Relaxed structures from a DFT study of Mn on Al's site at the As core of the 90° Shockley partial in AlAs (F-43m)

They can include metastable forms and reference structures, such as a clean host or a free molecule. Learned potentials proposed many of the starting structures, and made any amorphous part.

The host after the guest has left (288 Al and 288 As atoms), relaxed in r2SCAN:
576
Lattice="19.6482 -19.728 0.0167 22.0094 19.728 -0.0284 0 0 16.0645" pbc="T T T"
As 20.442 -16.865 0.028
Al 22.732 -16.032 0.028
As 15.686 -13.571 0.025
As 22.631 -13.574 0.014
Al 18.005 -12.749 0.021
As 11 -10.269 0.029
As 17.974 -10.282 0.01
Al 20.294 -9.464 0.005
Al 13.331 -9.443 0.007
Al 29.476 -6.256 0.002
Al 8.614 -6.142 0.021
As 8.531 -3.673 0.025
As 36.222 -3.721 0.047
Al 3.815 -2.877 0.024
As 38.194 -0.42 0.013
Al 1.117 0.407 0.034
As 35.473 2.834 0.032
Al 37.791 3.687 0.013
As 23.648 6.149 -0.011
As 30.697 6.126 0.029
As 16.743 6.2 -0.008
Al 25.989 6.948 -0.004
Al 19.051 7.006 -0.012
Al 33.023 6.968 0.018
As 26.01 9.422 -0.002
As 19.061 9.457 -0.003
Al 14.45 10.264 0.013
Al 21.368 10.278 -0.008
Al 28.333 10.257 0.012
As 21.321 12.737 -0.005
As 28.305 12.731 0
Al 16.689 13.558 0.012
Al 23.63 13.555 -0.006
As 23.517 16.015 -0.01
Al 18.847 16.854 0.004
Al 31.689 -2.901 0.097
As 31.466 -0.451 0.134
As 3.462 -0.428 0.091
Al 7.991 0.425 0.069
Al 35.817 0.36 0.117
Al 30.718 3.646 0.074
As 14.408 12.707 0.051
Al 14.07 0.638 0.15
Al 11.523 0.645 1.525
Al 24.401 0.352 1.837
As 12.246 -3.611 1.871
As 10.968 2.984 1.933
As 16.988 -16.856 2.039
Al 19.292 -16.028 2.038
As 19.179 -13.569 2.027
As 26.069 -13.524 1.994
Al 14.486 -12.777 2.036
Al 21.484 -12.746 2.022
As 14.479 -10.29 2.021
As 21.445 -10.288 2.012
As 28.337 -10.264 1.987
Al 16.812 -9.463 2.02
Al 23.748 -9.455 2.008
Al 30.651 -9.493 1.995
Al 9.827 -9.427 2.039
As 30.635 -7.067 1.992
As 16.85 -6.989 2.016
As 23.767 -7.005 2.001
As 9.835 -6.928 2.028
Al 19.187 -6.173 2.007
Al 26.073 -6.185 1.996
Al 12.183 -6.103 1.96
As 5.039 -3.682 2.037
As 19.314 -3.709 2.006
As 26.138 -3.739 1.976
Al 14.672 -2.858 1.972
Al 21.658 -2.869 1.983
Al 28.442 -2.939 2.005
As 15.184 -0.429 2.034
As 22.006 -0.424 1.973
Al 17.504 0.424 1.986
Al 39.342 0.414 2.004
As 24.731 2.823 1.964
As 4.237 2.862 2.013
As 17.76 2.875 1.989
Al 27.131 3.579 1.953
Al 20.084 3.703 1.983
Al 6.487 3.761 1.976
Al 13.242 3.832 1.99
As 27.168 6.078 1.981
As 34.167 6.072 2.021
As 20.179 6.163 1.993
As 13.298 6.254 1.994
Al 29.503 6.927 2.037
Al 8.708 7.031 1.954
Al 15.608 7.018 2
Al 22.5 6.987 1.992
As 29.517 9.423 2.02
As 15.607 9.457 2.01
As 22.524 9.451 2
Al 17.906 10.279 2.002
Al 24.846 10.27 2
As 17.857 12.728 2.006
As 24.814 12.739 2.003
Al 20.151 13.556 2.002
Al 27.132 13.577 2.008
As 20.034 16.009 1.996
Al 22.323 16.841 1.996
As 22.025 19.297 2.008
Al 32.896 -6.17 2.06
As 32.832 -3.712 2.114
Al 7.359 -2.807 2.065
Al 35.096 -2.799 2.053
As 28.81 -0.511 2.07
As 34.578 -0.426 2.058
Al 4.664 0.419 2.07
As 31.82 2.748 2.134
Al 34.23 3.561 2.058
As 7.062 -0.351 2.189
Al 31.219 0.322 2.409
As 11.815 -0.423 3.732
Al 11.173 -2.812 3.934
Al 27.639 0.409 3.927
Al 35.904 0.381 3.892
As 20.456 -16.863 4.045
Al 22.75 -16.032 4.043
As 15.698 -13.567 4.038
As 22.636 -13.576 4.029
Al 18.015 -12.745 4.033
Al 24.926 -12.742 4.018
As 10.991 -10.291 4.042
As 17.983 -10.282 4.025
As 24.883 -10.295 4.012
Al 20.301 -9.461 4.019
Al 27.183 -9.488 4
Al 13.315 -9.427 4.021
As 27.175 -7.057 4
As 20.334 -7 4.012
As 13.334 -6.932 3.998
Al 29.491 -6.334 4.006
Al 22.649 -6.165 4.006
Al 15.69 -6.143 4.019
Al 8.677 -6.04 4.039
As 29.479 -3.928 3.981
As 15.787 -3.666 4.02
As 22.763 -3.709 3.999
As 36.264 -3.735 4.016
As 8.705 -3.516 4.045
Al 3.799 -2.883 4.037
Al 18.174 -2.868 4.005
Al 25.088 -2.885 3.989
As 3.49 -0.426 4.046
As 18.527 -0.418 4.034
As 25.339 -0.43 3.968
As 38.258 -0.421 4.017
Al 1.152 0.412 4.028
Al 14.085 0.43 4.032
Al 20.893 0.417 3.985
As 28.23 2.819 4.031
As 35.506 2.842 4.044
As 14.334 2.885 3.965
As 21.211 2.869 3.988
As 7.565 3.009 4.009
Al 16.639 3.712 3.991
Al 23.566 3.682 3.961
Al 37.814 3.697 4.017
Al 9.843 3.82 3.974
As 16.725 6.165 4.002
As 23.656 6.152 3.991
As 9.86 6.252 3.956
Al 32.999 6.94 4.024
Al 12.156 7.046 3.997
Al 19.036 6.986 3.998
Al 25.996 6.96 3.98
As 19.053 9.441 4.004
As 26.027 9.442 4
As 12.151 9.474 4
Al 14.455 10.27 4.011
Al 21.36 10.269 4.006
Al 28.354 10.296 4.016
As 14.421 12.71 4.022
As 21.316 12.727 4.008
As 28.356 12.789 4.011
Al 16.708 13.547 4.014
Al 23.623 13.549 4.008
As 23.506 16.008 4.006
Al 18.882 16.852 4.006
Al 30.658 3.582 4.116
As 30.659 6.079 4.071
Al 31.695 -3.03 4.191
Al 8.044 0.613 4.29
As 31.235 -0.629 4.779
Al 10.367 0.641 5.381
As 28.899 -0.621 5.755
As 34.903 -0.458 5.949
As 10.982 2.959 5.937
As 19.179 -13.569 6.045
As 26.069 -13.524 6.042
Al 14.52 -12.739 6.042
Al 21.486 -12.747 6.038
As 14.493 -10.264 6.027
As 21.446 -10.288 6.029
As 28.34 -10.268 6.009
Al 16.824 -9.452 6.029
Al 23.75 -9.456 6.018
Al 30.649 -9.488 6.03
Al 9.827 -9.427 6.046
As 30.645 -7.06 6.031
As 16.859 -6.985 6.017
As 23.77 -7.005 6.014
As 9.835 -6.928 6.044
Al 19.194 -6.169 6.017
Al 26.082 -6.208 6.009
Al 12.181 -6.097 6.024
As 26.154 -3.761 6.003
As 5.012 -3.713 6.037
As 19.318 -3.708 6.007
As 12.24 -3.6 6.022
Al 28.471 -3.035 5.975
Al 21.659 -2.87 6.004
Al 35.144 -2.921 6.028
Al 7.322 -2.832 6.041
As 21.977 -0.419 6.005
Al 17.394 0.427 6.044
Al 24.304 0.432 5.98
Al 39.382 0.421 6.009
As 4.23 2.867 6.044
As 17.742 2.872 6.004
As 24.674 2.879 6.001
Al 20.075 3.699 5.995
Al 27.036 3.698 5.992
Al 6.489 3.76 6.042
Al 13.255 3.77 5.957
As 13.295 6.206 5.988
As 20.174 6.16 6.006
As 27.133 6.161 6.015
As 34.207 6.15 6.035
Al 8.713 7.024 5.979
Al 15.599 7.007 6.005
Al 22.498 6.978 6
Al 29.481 6.963 6.046
As 22.519 9.442 6.012
As 29.509 9.448 6.031
As 15.603 9.45 6.016
Al 17.909 10.26 6.012
Al 24.842 10.257 6.009
As 17.867 12.707 6.01
As 24.803 12.723 6.014
Al 20.159 13.55 6.019
Al 27.12 13.556 6.014
As 20.048 16.007 6.014
Al 22.337 16.844 6.02
As 22.075 19.306 6.026
As 16.988 -16.855 6.058
Al 19.296 -16.03 6.055
Al 32.945 -6.274 6.073
As 32.917 -3.842 6.127
Al 14.649 -2.838 6.051
As 6.805 -0.421 6.146
As 14.999 -0.379 6.138
Al 4.513 0.41 6.1
As 31.976 2.818 6.149
Al 34.312 3.68 6.052
Al 32.666 0.439 6.442
As 10.354 -0.397 7.7
Al 27.909 0.414 7.841
As 25.515 -0.417 7.923
Al 35.982 0.381 7.945
Al 9.876 3.795 7.943
As 22.641 -13.566 8.048
Al 24.923 -12.697 8.035
As 17.979 -10.277 8.042
As 24.898 -10.252 8.028
Al 13.322 -9.451 8.037
Al 20.3 -9.456 8.036
Al 27.206 -9.448 8.016
As 13.36 -6.971 8.012
As 20.333 -6.992 8.029
As 27.226 -7 8.018
Al 15.708 -6.169 8.029
Al 22.654 -6.162 8.022
Al 29.539 -6.213 8.031
As 29.607 -3.754 8.018
As 36.281 -3.788 8.027
As 15.835 -3.703 8.02
As 22.776 -3.699 8.012
Al 18.198 -2.88 8.02
Al 25.104 -2.864 7.997
Al 10.855 -2.824 7.95
As 18.549 -0.431 8.011
As 38.299 -0.437 8.025
Al 20.878 0.426 8.004
As 7.64 2.882 8.025
As 21.19 2.876 8.013
As 28.244 2.854 7.974
As 14.362 3.034 8.008
Al 23.532 3.708 8.009
Al 37.816 3.696 8.043
Al 16.687 3.764 8.014
As 9.859 6.226 7.981
As 16.742 6.206 8.018
As 23.636 6.167 8.021
Al 12.162 7.004 8
Al 19.053 7.005 8.019
Al 25.971 6.98 8.026
Al 32.994 6.952 8.039
As 12.159 9.432 8.007
As 26.001 9.445 8.03
As 19.059 9.457 8.027
Al 14.462 10.233 8.036
Al 21.37 10.272 8.026
Al 28.329 10.267 8.04
As 21.322 12.731 8.03
As 28.302 12.739 8.031
Al 16.722 13.497 8.023
Al 23.633 13.548 8.029
As 23.521 16.009 8.03
Al 18.892 16.827 8.027
As 20.454 -16.862 8.067
Al 22.743 -16.026 8.064
As 15.689 -13.567 8.056
Al 18.012 -12.744 8.052
As 10.988 -10.281 8.059
Al 8.612 -6.138 8.053
As 8.53 -3.67 8.057
Al 3.818 -2.88 8.062
As 3.48 -0.429 8.138
Al 1.144 0.411 8.091
Al 7.993 0.423 8.102
As 35.496 2.823 8.061
Al 30.648 3.622 8.087
As 30.654 6.108 8.053
As 14.432 12.669 8.07
Al 31.929 -3.021 8.196
Al 14.07 0.64 8.182
As 32.504 -0.621 8.712
Al 11.519 0.644 9.561
As 34.767 -0.612 9.838
As 12.245 -3.61 9.903
As 28.798 -0.478 9.884
As 26.068 -13.527 10.027
As 21.451 -10.282 10.042
As 28.334 -10.272 10.02
Al 30.649 -9.518 10.025
Al 23.755 -9.448 10.038
As 30.639 -7.094 10.024
As 16.85 -6.99 10.047
As 23.78 -6.994 10.028
Al 19.188 -6.171 10.037
Al 26.091 -6.183 10.02
Al 12.182 -6.102 9.992
As 19.316 -3.705 10.034
As 26.179 -3.725 10.004
Al 14.67 -2.857 10.005
Al 21.66 -2.866 10.018
Al 28.491 -2.939 10.008
As 21.998 -0.415 9.999
Al 17.499 0.428 10.025
Al 24.361 0.418 9.957
As 17.758 2.88 10.024
As 24.693 2.869 10.008
As 10.969 2.983 9.966
Al 20.081 3.71 10.03
Al 27.067 3.668 10.007
Al 6.489 3.759 10.01
Al 13.243 3.829 10.023
As 27.143 6.139 10.028
As 34.154 6.069 10.042
As 13.299 6.25 10.028
As 20.176 6.169 10.033
Al 8.707 7.024 9.986
Al 15.612 7.01 10.035
Al 22.499 6.988 10.039
As 15.61 9.448 10.05
As 29.512 9.439 10.048
As 22.522 9.451 10.041
Al 17.91 10.267 10.041
Al 24.845 10.269 10.046
As 24.812 12.738 10.044
Al 20.156 13.546 10.042
Al 27.131 13.576 10.045
As 20.037 16.002 10.044
Al 22.327 16.838 10.038
As 16.998 -16.853 10.072
Al 19.304 -16.024 10.073
As 19.182 -13.565 10.059
Al 14.482 -12.78 10.063
Al 21.488 -12.742 10.053
As 14.476 -10.293 10.052
Al 16.81 -9.464 10.051
Al 9.826 -9.423 10.069
As 9.834 -6.926 10.059
Al 32.934 -6.316 10.12
As 5.039 -3.683 10.076
Al 35.15 -3.043 10.053
Al 7.36 -2.807 10.101
As 15.18 -0.427 10.068
Al 4.67 0.418 10.115
Al 39.34 0.421 10.051
As 31.767 2.779 10.135
As 4.24 2.86 10.05
Al 34.206 3.566 10.054
Al 29.489 6.951 10.065
As 17.86 12.717 10.051
As 22.019 19.295 10.054
As 32.896 -3.892 10.226
As 7.068 -0.351 10.226
Al 31.041 0.406 10.359
As 11.813 -0.424 11.767
Al 27.672 0.413 11.85
As 24.88 -10.296 12.043
Al 20.298 -9.464 12.049
Al 27.18 -9.49 12.031
As 27.17 -7.058 12.03
As 20.333 -7.002 12.04
As 13.335 -6.931 12.029
Al 29.487 -6.343 12.027
Al 22.649 -6.164 12.034
As 29.478 -3.933 11.997
As 22.766 -3.707 12.023
Al 18.176 -2.867 12.038
Al 25.091 -2.88 12.012
Al 11.174 -2.813 11.968
As 25.37 -0.425 12.003
As 38.125 -0.428 11.996
Al 20.903 0.417 12.037
Al 35.741 0.402 12.005
As 28.228 2.824 12.022
As 14.334 2.885 12.001
As 21.212 2.869 12.033
As 35.468 2.851 12.048
As 7.566 3.006 12.043
Al 16.638 3.713 12.031
Al 23.568 3.679 12.046
Al 37.805 3.684 12.04
Al 9.844 3.817 12.007
As 23.657 6.149 12.041
As 9.858 6.248 11.989
As 16.725 6.165 12.042
Al 12.154 7.038 12.031
Al 19.034 6.988 12.042
As 26.028 9.44 12.049
As 12.148 9.464 12.035
Al 21.359 10.269 12.049
As 28.358 12.787 12.046
Al 23.621 13.548 12.049
As 23.502 16.008 12.049
Al 18.865 16.845 12.044
As 20.456 -16.863 12.081
Al 22.75 -16.032 12.078
As 15.685 -13.578 12.066
As 22.633 -13.577 12.062
Al 18.007 -12.752 12.064
Al 24.924 -12.743 12.05
As 10.992 -10.287 12.07
As 17.979 -10.287 12.055
Al 13.317 -9.426 12.053
Al 15.691 -6.142 12.05
Al 8.678 -6.041 12.073
As 36.256 -3.756 12.107
As 15.789 -3.664 12.05
As 8.706 -3.517 12.08
Al 3.796 -2.884 12.075
As 3.478 -0.427 12.086
As 18.533 -0.416 12.066
Al 1.136 0.41 12.076
Al 14.083 0.43 12.068
Al 30.638 3.63 12.133
As 30.65 6.112 12.091
Al 32.998 6.945 12.056
Al 25.997 6.958 12.056
As 19.049 9.444 12.051
Al 14.461 10.233 12.067
Al 28.354 10.294 12.055
As 14.431 12.663 12.111
As 21.312 12.728 12.053
Al 16.708 13.52 12.068
Al 31.702 -3.057 12.204
Al 8.048 0.612 12.326
As 31.192 -0.643 12.588
Al 10.371 0.642 13.42
As 28.913 -0.664 13.637
As 28.333 -10.271 14.041
Al 23.74 -9.464 14.048
As 16.86 -6.985 14.047
As 23.755 -7.015 14.043
Al 19.195 -6.171 14.048
Al 26.062 -6.209 14.037
As 26.105 -3.766 14.035
As 19.32 -3.71 14.035
Al 28.42 -3.065 13.99
Al 21.663 -2.872 14.041
As 22.012 -0.428 14.032
Al 39.265 0.406 14.043
As 17.744 2.869 14.04
As 10.982 2.961 13.972
Al 20.078 3.694 14.041
Al 13.255 3.771 13.993
As 13.294 6.207 14.025
As 20.175 6.156 14.045
Al 8.71 7.022 14.01
Al 15.599 7.002 14.049
Al 22.499 6.976 14.046
Al 27.121 13.553 14.05
As 21.995 19.309 14.045
As 16.962 -16.861 14.085
Al 19.278 -16.04 14.084
As 19.167 -13.578 14.076
As 26.066 -13.526 14.073
Al 21.476 -12.755 14.069
Al 14.524 -12.735 14.076
As 14.496 -10.262 14.057
As 21.437 -10.296 14.06
Al 16.826 -9.452 14.061
Al 30.641 -9.488 14.06
Al 9.83 -9.43 14.08
As 30.621 -7.06 14.065
As 9.838 -6.931 14.076
Al 32.912 -6.249 14.122
Al 12.183 -6.097 14.056
As 5.014 -3.715 14.071
As 12.242 -3.6 14.055
Al 35.078 -2.91 14.1
Al 7.323 -2.833 14.074
Al 14.651 -2.838 14.084
As 34.815 -0.449 14.068
Al 4.513 0.409 14.131
Al 17.399 0.424 14.08
Al 24.383 0.361 14.115
As 24.713 2.832 14.05
As 4.23 2.866 14.077
As 31.969 2.87 14.12
Al 27.096 3.607 14.062
Al 34.3 3.693 14.088
Al 6.488 3.76 14.074
As 27.157 6.098 14.065
As 34.213 6.162 14.063
Al 29.489 6.954 14.095
As 15.605 9.443 14.074
As 22.521 9.439 14.051
As 29.512 9.441 14.067
Al 17.903 10.271 14.06
Al 24.843 10.255 14.054
As 17.855 12.722 14.078
As 24.804 12.721 14.052
Al 20.147 13.562 14.058
As 20.024 16.022 14.06
Al 22.316 16.851 14.054
As 32.845 -3.813 14.195
As 6.805 -0.422 14.179
As 15.002 -0.38 14.171
Al 32.549 0.464 14.287
As 10.349 -0.399 15.736
Al 29.045 0.34 15.892
Al 27.184 -9.468 16.048
As 13.365 -6.966 16.044
As 22.76 -3.723 16.046
Al 10.856 -2.826 15.983
Al 25.062 -2.811 16.038
As 25.665 -0.464 15.986
As 18.562 -0.435 16.04
Al 20.901 0.408 16.031
As 28.403 2.762 16.008
As 21.211 2.863 16.044
As 14.361 3.034 16.041
Al 23.566 3.683 16.045
Al 9.875 3.799 15.977
Al 16.686 3.76 16.049
As 9.858 6.23 16.014
Al 12.16 7.014 16.033
As 12.154 9.444 16.041
Al 24.912 -12.709 16.067
As 24.88 -10.268 16.06
As 20.324 -7.003 16.061
As 27.175 -7.033 16.05
Al 15.713 -6.166 16.061
Al 22.643 -6.173 16.056
As 29.465 -3.827 16.051
As 15.84 -3.702 16.052
Al 18.205 -2.882 16.051
As 7.64 2.884 16.057
